Calculated properties

Ba<sub>2</sub>AlBiO<sub>6</sub> (space group Fm-3m)
functional: HSE06
remark: without LO-TO splitting
highest zone-center phonon: 711 cm⁻¹

tetragonal SiS2 (space group I-42d)
functional: HSE06
computed smallest direct gap: 4.345 eV

FeCu<sub>2</sub>Al<sub>4</sub> (space group I4/mmm)
functional: PBEsol
lowest optical phonon at the zone centre (negative if imaginary): 118.2 cm⁻¹

Ag<sub>2</sub>Pb<sub>2</sub>BrCl<sub>5</sub> (space group Cm)
functional: PBEsol
computed band gap: 2.32 eV

In2Ga2N3Sb (space group R3m), at 16 GPa
functional: r²SCAN
remark: doubtful: the cell may not be fully relaxed
lowest optical phonon at the zone centre (negative if imaginary): 26.37 cm⁻¹

L12 FePd<sub>3</sub>
functional: r²SCAN
density of states within about 0.2 eV of the Fermi level: 0.567 states/eV per atom
mean Fermi velocity: 4.060 10⁵ m/s
spin polarisation near the Fermi level: -44.71 %
largest spin moment on one atom: 3.578 μB
observed: ordered moment 3 μB (for Fe, atomically ordered, neutron diffraction)

Ba<sub>5</sub>AsP<sub>7</sub> (space group Cm), same cell size and shape as Ca<sub>5</sub>AsP<sub>7</sub>
functional: r²SCAN
lowest optical phonon at the zone centre (negative if imaginary): -27.16 cm⁻¹

ScYO<sub>3</sub> (space group R-3)
functional: PBEsol
volume: 12.8 Å³ per atom

BaSr<sub>3</sub>S<sub>4</sub> (space group Cmmm)
functional: r²SCAN
volume: 29.0 Å³ per atom

RbKCa<sub>2</sub>Sb<sub>2</sub> (space group P4mm)
functional: TASK
electron effective mass: 0.85 electron masses

2H-silicon, +1% strain along the [0001] axis, no transverse cell relaxation
functional: GFN1-xTB (tight binding)
computed band gap: 0.48 eV
observed: unstrained Si (4H, P63/mmc): optical gap 1.2 eV (single crystal)

GaAl2Sb3 (space group C222)
functional: r²SCAN
shear modulus (Hill average): 32.97 GPa
Young's modulus (Hill average): 82.42 GPa
Poisson's ratio (Hill average): 0.250
Vickers hardness (empirical estimate): 4.978 GPa
longitudinal speed of sound in a polycrystal: 4.631 km/s

Sn4GeSi3 (space group R3m), +6.75% shear strain between [1-100] and [0001]
functional: HSE06
density of states within about 0.2 eV of the Fermi level: 0.092 states/eV per atom
energy relative to the unstrained cell: 13.09 meV/atom
shear stress: 2.253 GPa

Ga<sub>2</sub>AlTe<sub>3</sub> (space group C2/m), +2.4% strain along the [010] axis, no transverse cell relaxation
functional: HSE06+D3(BJ)
computed band gap: 1.74 eV

MgCdGe2P4 (space group I-4)
functional: PET-OMAD-S (machine-learned potential)
bulk modulus: 70 GPa

Gd<sub>3</sub>CuO<sub>6</sub> (space group P-1)
functional: r²SCAN
elastic Debye temperature: 384.9 K